First-principles data

* an O vacancy with added F near the interface of Al2O3 on As-terminated In0.5Ga0.5As(001), 1.8 Å into the amorphous Al2O3 from interface 1, the upper As-terminated (001) face of In0.5Ga0.5As against Al2O3: HISS (remark: one site in one model; a metastable level in HSE06; the glass itself may hold the carrier; the same calculation in HSE06 missed its lab check) +1/0 CTL relative to the In0.5Ga0.5As VBM 0.76 eV